Calculated properties

corundum (alumina), N_O–H_i complex, energetically preferred configuration in each charge state; HSE06 (remark: not checked against measurements); change in defect formation energy at -1.5% volumetric strain under hydrostatic deformation, charge state 0: 85 meV; change in defect formation energy at +1.5% volumetric strain under hydrostatic deformation, charge state 0: -84 meV; change in defect formation energy at -2% biaxial strain in the (001) plane for charge state 0: 136 meV; change in defect formation energy at +2% biaxial strain in the (001) plane for charge state 0: -132 meV; E_form(ε = -1%) − E_form(ε = 0), uniaxial σ ∥ [100], q = 0, lowest-energy orientation: 17 meV; E_form(ε = +1%) − E_form(ε = 0), uniaxial σ ∥ [100], q = 0, lowest-energy orientation: -35 meV